Calculated properties

Zr6AgBi [Fmmm] was studied in r2SCAN, where its G-modulus equals 36.7 GPa, its elastic modulus equals 97.7 GPa, its Poisson's ratio equals 0.33, its density equals 7.97 g/cm^3, its bulk modulus (K) equals 96.5 GPa and its universal anisotropy index A^U equals 1.4.